Computed values

According to rev-vdW-DF2, the neutral Hᵢ defect in HfPt₄Se₁₀ [P3̄m1] (simulation box of 45 atoms) has a near-Fermi-level density of states (DOS, window half-width ≈ 0.4 eV) of 0.205 states/eV per atom.
According to PBEsol, a neutral Sn interstitial in SnGe [P3m1] (36-atom cell) (remark: doubtful: the cell, or its vacuum, may be too small for this result) has a near-Fermi-level density of states (DOS, window half-width ≈ 0.4 eV) of 0.281 states/eV per atom.
At the HSE06 level, Hf substituting for Ti (site 2 of 4) in Ti9NbZn2 [P4/mmm] (1 in 18) shows a near-Fermi-level density of states (DOS, window half-width ≈ 0.4 eV) of 0.860 states/eV per atom.
According to PBEsol, the Ra_La defect in rhombohedral perovskite LaCuO₃ (doped with 25% radium) has a near-Fermi-level density of states (DOS, window half-width ≈ 0.4 eV) of 0.329 states/eV per atom.
At the r2SCAN level, the neutral Hᵢ defect in Nb₅SiAs₂ [C2/c] (simulation box of 32 atoms) shows a near-Fermi-level density of states (DOS, window half-width ≈ 0.4 eV) of 0.507 states/eV per atom.
According to HSE06, the neutral Pd_Mg defect in MgPd₄In₃ [I4/mmm] (simulation box of 32 atoms) has a near-Fermi-level density of states (DOS, window half-width ≈ 0.4 eV) of 0.290 states/eV per atom.
At the r2SCAN+SOC level, the neutral V_Si defect (site 5 of 6) in PtPd₃Ni₄Si₈ [Pm] (simulation box of 32 atoms) shows a near-Fermi-level density of states (DOS, window half-width ≈ 0.4 eV) of 0.249 states/eV per atom.
According to PBEsol, the neutral V_Fe defect (site 2 of 2) in Fe₆GaGe [P6̄m2] (simulation box of 24 atoms) has a near-Fermi-level density of states (DOS, window half-width ≈ 0.4 eV) of 0.831 states/eV per atom, a spin polarisation near the Fermi level of -18.91 %, a total magnetic moment per cell of 35.51 μ_B and a maximum local spin moment of 2.199 μ_B.
According to r2SCAN-L, the neutral Al_Fe defect in BaFe₂Al₉ [P6/mmm] (simulation box of 24 atoms) has a near-Fermi-level density of states (DOS, window half-width ≈ 0.4 eV) of 0.309 states/eV per atom.
At the HSE06 level, the Ga_Zn defect (3-fold site) in Sr₂PdZn₅ [P2₁/m] (site fraction 1/20) shows a near-Fermi-level density of states (DOS, window half-width ≈ 0.4 eV) of 0.404 states/eV per atom.
According to r2SCAN, Ru₂Co₂Cu₄Al₇Cd [I4mm] (two widely spaced dopants) has a near-Fermi-level density of states (DOS, window half-width ≈ 0.4 eV) of 0.297 states/eV per atom.
At the HSE06 level, Ti₈FeCo₃In₄ [P1] shows a near-Fermi-level density of states (DOS, window half-width ≈ 0.4 eV) of 0.566 states/eV per atom.
At the r2SCAN+rVV10 level, the Pb_Sn defect (next to 4 Ge) in Sn₂Ge₃ [C2/c] (site fraction 1/12) shows a near-Fermi-level density of states (DOS, window half-width ≈ 0.4 eV) of 0.083 states/eV per atom.
At the HSE12s level, marcasite-type RuN₂ shows a near-Fermi-level density of states (DOS, window half-width ≈ 0.4 eV) of 0.220 states/eV per atom.
At the HSE06 level, a free-standing 2D crystal of Hf₂TaS₃Se₃ shows a near-Fermi-level density of states (DOS, window half-width ≈ 0.4 eV) of 0.303 states/eV per atom.
According to r2SCAN, Ta3Nb4N7 [Amm2] has a near-Fermi-level density of states (DOS, window half-width ≈ 0.4 eV) of 0.086 states/eV per atom.
At the HSEsol level, the Pb_Sb defect in Hf₅GaSb₃ [P6₃/mcm] (site fraction 1/12) shows a near-Fermi-level density of states (DOS, window half-width ≈ 0.4 eV) of 0.314 states/eV per atom.
At the HSE06 level, the Li_Mg defect in MgAg₂Zn [Fm3̄m] (site fraction 1/8) shows a near-Fermi-level density of states (DOS, window half-width ≈ 0.4 eV) of 0.252 states/eV per atom.
According to PBEsol+U, the Cd_Cu defect (4-fold site) in Cu₃InO₆ [Cmmm] (site fraction 1/9) has a near-Fermi-level density of states (DOS, window half-width ≈ 0.4 eV) of 0.350 states/eV per atom, a spin polarisation near the Fermi level of -17.61 %, a total magnetic moment per cell of 10.92 μ_B and a maximum local spin moment of 0.839 μ_B.
According to r2SCAN+SOC, the neutral V_Rh defect (4-fold site) in AgRh₅Se₈ [I4̄m2] (simulation box of 28 atoms) has a near-Fermi-level density of states (DOS, window half-width ≈ 0.4 eV) of 0.534 states/eV per atom.
According to MS-B86bl, PtPdCu₆ [P4/mmm] has a near-Fermi-level density of states (DOS, window half-width ≈ 0.4 eV) of 0.458 states/eV per atom.
At the optB88-vdW level, La2Sc2HfZrPt4 [C222] shows a near-Fermi-level density of states (DOS, window half-width ≈ 0.4 eV) of 0.846 states/eV per atom.
At the PBEsol level, In substituting for Mo in MoP2 [Cmc21] (25% In) shows a near-Fermi-level density of states (DOS, window half-width ≈ 0.4 eV) of 0.287 states/eV per atom.
According to r2SCAN, the Lu_Nb defect (12-fold site) in Nb₅Se₄ [I4/m] (site fraction 1/15) has a near-Fermi-level density of states (DOS, window half-width ≈ 0.4 eV) of 0.549 states/eV per atom.
According to r2SCAN+SOC, a neutral Mg-on-Pd antisite in MgZrPdCu [F-43m] (32-atom cell) has a near-Fermi-level density of states (DOS, window half-width ≈ 0.4 eV) of 0.598 states/eV per atom.
At the WC level, the Zn_V defect in C15 TaV₂ (site fraction 1/16) shows a near-Fermi-level density of states (DOS, window half-width ≈ 0.4 eV) of 0.982 states/eV per atom.
According to r2SCAN, Sb substituting for Bi in Sr2In2Bi2As [C2/m] (1 in 8) has a near-Fermi-level density of states (DOS, window half-width ≈ 0.4 eV) of 0.300 states/eV per atom.
According to r2SCAN, Ta substituting for Nb (site 1 of 2) in Nb4B2SnAs [P-6m2] (1 in 16) has a near-Fermi-level density of states (DOS, window half-width ≈ 0.4 eV) of 0.340 states/eV per atom.
According to r2SCAN, the neutral V_O defect in SrCu₃O₄ [Pm3̄n] (simulation box of 32 atoms) has a near-Fermi-level density of states (DOS, window half-width ≈ 0.4 eV) of 0.400 states/eV per atom.
At the HSEsol level, a sheet of V3S2 shows a near-Fermi-level density of states (DOS, window half-width ≈ 0.4 eV) of 0.520 states/eV per atom.
According to HSE06, the Fe_V defect (next to 2 Al, 6 Cr and 6 V) in V₆Cr₅Al [Immm] (doped with 16.7% iron) has a near-Fermi-level density of states (DOS, window half-width ≈ 0.4 eV) of 0.494 states/eV per atom.
According to r2SCAN, Sn₅Ge₄Si [Cm] has a near-Fermi-level density of states (DOS, window half-width ≈ 0.4 eV) of 0.059 states/eV per atom.